Calculated properties

Crystal, Case, Functional, Remark, Result
bare Cu(111), "reaction Ru(PhEt)(Et-chd) → Ru(PhEt)* + Et-chd* (Ru(PhEt)(Et-chd) = (1-ethyl-1,4-cyclohexadiene)(ethylbenzene)ruthenium) at a full inhibitor layer of pyridine (bound by pyridine → C5H4N* + ½ H2; 4.7 per nm²), 1.48 nm² cell, gas at 10 Pa", transition-state theory on optB88-vdW//r²SCAN+rVV10, "not checked against measurements; a surface atom is drawn up, over an unknown barrier; from a constrained structure, not a true saddle; its electronic state is in doubt; the final products' energy is unknown; with estimated vibrations", "log10 of the net rate per site in s⁻¹, ignoring competing reactions (150 °C) -33.1; log10 of the net rate per site in s⁻¹, ignoring competing reactions (250 °C) -26.7; log10 of the net rate per site in s⁻¹, ignoring competing reactions (350 °C) -22.3"
a-SiO2 slab with 4.1 surface OH per nm², "reaction O-[C5H10F3Si]* + Ru(EtCp)2 → O-Ru(EtCp)* + [C5H10F3Si]EtCp (Ru(EtCp)2 = bis(ethylcyclopentadienyl)ruthenium) at a full inhibitor layer of (dimethylamino)dimethyl(3,3,3-trifluoropropyl)silane (bound by SiMe2(C2H4CF3)(NMe2) + H* → SiC5H10F3* + C2H7N; 2.1 per nm²), less one molecule per cell,, 1.45 nm² supercell", r²SCAN+rVV10, an unconfirmed saddle; one patch of a glass that a learned potential made; the slab has a lower form, Bader charge of the reacting O atom at the transition state -1.57 e; Bader charge of the reacting Si atom at the transition state 2.91 e; Bader charge of the reacting Ru atom at the transition state 0.81 e; Bader charge of the reacting C atom at the transition state -0.60 e
a-HfO2 slab with 6.7 surface OH per nm², "tetraisopropoxohafnium adsorbed on a full inhibitor layer of (dimethylamino)trimethylsilane (bound by SiMe3(NMe2) + H* → SiC3H9* + C2H7N; 2.5 per nm²), 1.19 nm² surface unit cell, gas-phase pressure of 10 Pa", transition-state theory on optB88-vdW//r²SCAN+rVV10, not checked against measurements; crowded by its periodic images; one patch of a glass that a learned potential made; with estimated vibrations, "log10 of the equilibrium fractional coverage by the intact molecule, ignoring reactions (250 °C) -2.9"
clean Ru(0001), "reaction AlEt3 → AlEt2* + Et* (AlEt3 = triethylaluminium) at a full inhibitor layer of butanethiol (bound by BuSH → C4H9S* + ½ H2; 5.7 per nm²), less one molecule per cell,, 1.57 nm² surface unit cell, gas-phase pressure of 10 Pa", transition-state theory on rev-vdW-DF2//r²SCAN+rVV10, "not checked against measurements; from a constrained structure, not a true saddle; the top may be a constrained point on the way into the layer; with estimated vibrations", "Arrhenius activation energy of the reaction from the adsorbed state (250 °C) 0.74 eV; log10 of the rate constant of the reaction from the adsorbed state in s⁻¹ (250 °C) 4.0; log10 of the reverse rate constant in s⁻¹ (250 °C) 6.1; log10 of the forward rate per site in s⁻¹, ignoring the reverse reaction (250 °C) -6.0"
bare TiSi2 (C54) (001), "reaction C6H9* + H2O → hexyne + OH* at a full inhibitor layer of 3-hexyne (bound by hexyne → C6H9* + H*; 2.6 per nm²), 1.57 nm² supercell", RPBE//r²SCAN+rVV10, r2SCAN+rVV10 missed its lab check on layers' densities and losses; the slab has a lower form, desorption energy of the gaseous product -0.06 eV
pristine TiN(100), "reaction [C6H4N3]* + Mo(CO)6 → [C6H4N3]Mo(CO)5* + CO at a full inhibitor layer of benzotriazole (bound by benzotriazole → C6H4N3* + ½ H2; 5.0 per nm²), less one molecule per cell,, 1.78 nm² surface unit cell, gas-phase pressure of 10 Pa", transition-state theory on optB88-vdW//r²SCAN+rVV10, "not checked against measurements; from a constrained structure, not a true saddle; the final products' energy is unknown; with estimated vibrations", "log10 of the net rate per site in s⁻¹, ignoring competing reactions (150 °C) -49.2; log10 of the net rate per site in s⁻¹, ignoring competing reactions (250 °C) -40.1; log10 of the net rate per site in s⁻¹, ignoring competing reactions (350 °C) -34.0"
clean W(110), "reaction Hf(NEtMe)4 → C12H31HfN4* + H* (by C-H scission; Hf(NEtMe)4 = tetrakis(ethylmethylamido)hafnium) at a full inhibitor layer of aniline (bound by aniline → C6H6N* + ½ H2; 2.7 per nm²), 1.48 nm² supercell", r²SCAN+rVV10, -, Bader charge of the reacting W atom at the transition state 0.14 e; Bader charge of the reacting C atom at the transition state 0.49 e; Bader charge of the reacting H atom at the transition state -0.32 e
a-Si3N4 with 4.3 NH2/nm² and 4.3 NH/nm², "reaction N-H* + Ru(EtCp)2 → N-Ru(EtCp)* + EtCpH (Ru(EtCp)2 = bis(ethylcyclopentadienyl)ruthenium) at a full inhibitor layer of pinacolborane (bound by HBpin + H* → BC6H12O2* + H2; 1.7 per nm²), less one molecule per cell,, 1.16 nm² surface unit cell, gas-phase pressure of 10 Pa", transition-state theory on optB88-vdW//r²SCAN+rVV10, not checked against measurements; its edge-sharing tetrahedra may be unusually reactive; one patch of a glass that a learned potential made; the slab has a lower form; with estimated vibrations, Arrhenius activation energy of the reaction from the adsorbed state (250 °C) 2.20 eV; log10 of the rate constant of the reaction from the adsorbed state in s⁻¹ (250 °C) -8.3; log10 of the reverse rate constant in s⁻¹ (250 °C) 10.6; Arrhenius activation energy of desorption of the gaseous product (250 °C) 1.15 eV; log10 of the rate constant of desorption of the gaseous product in s⁻¹ (250 °C) 7.4; log10 of the reaction probability per collision (250 °C) -16.5